{"compound": "LiVPO4", "space_group": "Pnma, no. 62", "method": "r2SCAN+U", "maximum atomic magnetic moment μ_max [Bohr magnetons]": 2.28, "μ_0M_s [T]": 0.00, "FM stabilisation energy against the most favourable competing order [meV per magnetic atom]": -4}
{"compound": "La3Cr2N6", "space_group": "I4/mmm, no. 139", "method": "r2SCAN", "maximum atomic magnetic moment μ_max [Bohr magnetons]": 1.22, "μ_0M_s [T]": 0.00, "spin polarization ratio at the Fermi energy (absolute value) [%]": 0.00, "FM stabilisation energy against the most favourable competing order [meV per magnetic atom]": -7}
{"compound": "Hf2Ni5N", "space_group": "Pm, no. 6", "method": "r2SCAN", "remark": "the magnetic order is undecided", "maximum atomic magnetic moment μ_max [Bohr magnetons]": 0.71, "μ_0M_s [T]": 0.13, "spin polarization ratio at the Fermi energy (absolute value) [%]": 28, "FM stabilisation energy against the most favourable competing order [meV per magnetic atom]": 0.0}
{"compound": "Li4MgMnN4", "space_group": "Pmmn, no. 59", "method": "r2SCANh", "maximum atomic magnetic moment μ_max [Bohr magnetons]": 0.87, "μ_0M_s [T]": 0.00, "FM stabilisation energy against the most favourable competing order [meV per magnetic atom]": -3}
{"compound": "BiMnSiO5", "space_group": "C2/c, no. 15", "method": "HSE06", "maximum atomic magnetic moment μ_max [Bohr magnetons]": 3.24, "μ_0M_s [T]": 0.00, "FM stabilisation energy against the most favourable competing order [meV per magnetic atom]": -4}
{"compound": "FeHfNS2", "space_group": "P321, no. 150", "method": "r2SCAN+rVV10", "maximum atomic magnetic moment μ_max [Bohr magnetons]": 3.64, "μ_0M_s [T]": 0.00, "FM stabilisation energy against the most favourable competing order [meV per magnetic atom]": -269}
{"compound": "CuFe2O4", "space_group": "P-1", "method": "r2SCAN+U", "maximum atomic magnetic moment μ_max [Bohr magnetons]": 3.91, "μ_0M_s [T]": 0.00, "FM stabilisation energy against the most favourable competing order [meV per magnetic atom]": -99, "observed": "CuFe2O4 (I41/amd): saturation magnetisation = 0.17 T (298 K, slow-cooled)"}
{"compound": "CBi", "space_group": "C2/m", "method": "r2SCAN+rVV10", "remark": "the magnetic order is undecided", "maximum atomic magnetic moment μ_max [Bohr magnetons]": 0.24, "μ_0M_s [T]": 0.00, "spin polarization ratio at the Fermi energy (absolute value) [%]": 0.00, "FM stabilisation energy against the most favourable competing order [meV per magnetic atom]": 0.0}
{"compound": "Li7Mn9Rh7O32", "space_group": "R3m, no. 160", "method": "HSE06", "remark": "the magnetic order is undecided", "maximum atomic magnetic moment μ_max [Bohr magnetons]": 2.65, "μ_0M_s [T]": 0.06, "FM stabilisation energy against the most favourable competing order [meV per magnetic atom]": -3}
{"compound": "Ag2Zn2O5", "space_group": "P1, no. 1", "method": "r2SCAN", "maximum atomic magnetic moment μ_max [Bohr magnetons]": 0.57, "μ_0M_s [T]": 0.00, "spin polarization ratio at the Fermi energy (absolute value) [%]": 0.00}
{"compound": "NdTiTe3", "space_group": "Cmcm, no. 63", "method": "r2SCAN+rVV10", "remark": "4f moments left out", "maximum atomic magnetic moment μ_max [Bohr magnetons]": 0.85, "μ_0M_s [T]": 0.00, "FM stabilisation energy against the most favourable competing order [meV per magnetic atom]": -4}
{"compound": "HoMnPS", "space_group": "P-3m1, no. 164", "method": "r2SCAN+rVV10", "remark": "4f moments left out", "maximum atomic magnetic moment μ_max [Bohr magnetons]": 3.77, "μ_0M_s [T]": 0.00, "FM stabilisation energy against the most favourable competing order [meV per magnetic atom]": -421}
{"compound": "Y2Si", "space_group": "I4/mcm, no. 140", "method": "r2SCAN", "maximum atomic magnetic moment μ_max [Bohr magnetons]": 0.37, "μ_0M_s [T]": 0.30, "spin polarization ratio at the Fermi energy (absolute value) [%]": 0.00, "FM stabilisation energy against the most favourable competing order [meV per magnetic atom]": 8}
{"compound": "CoVWN4", "space_group": "P1", "method": "r2SCAN", "maximum atomic magnetic moment μ_max [Bohr magnetons]": 1.98, "μ_0M_s [T]": 0.20, "spin polarization ratio at the Fermi energy (absolute value) [%]": 23, "FM stabilisation energy against the most favourable competing order [meV per magnetic atom]": 17}
{"compound": "Gd2NbO5", "space_group": "Pnma, no. 62", "method": "r2SCAN", "remark": "the magnetic order is undecided", "maximum atomic magnetic moment μ_max [Bohr magnetons]": 6.88, "μ_0M_s [T]": 0.00, "FM stabilisation energy against the most favourable competing order [meV per magnetic atom]": -3}
{"compound": "ZnMnVN3", "space_group": "C2221", "method": "r2SCAN", "maximum atomic magnetic moment μ_max [Bohr magnetons]": 3.54, "μ_0M_s [T]": 0.00, "FM stabilisation energy against the most favourable competing order [meV per magnetic atom]": -201.1}